Formula & Symmetry & Functional & Remark & Mean distance from the As site to its 4 nearest neighbours [Å] \\
\hline
In2AsAlN4 & No. 6 & DFT-PBE & - & 2.277 \\
TaAsO & No. 14 & DFT-r2SCAN & - & 2.693 \\
ScIn3Ga2As6 & No. 8 & DFT-PBEsol & - & 2.577 \\
Ag3AsO4 & No. 218 & DFT-PBE & doubtful & 1.727 \\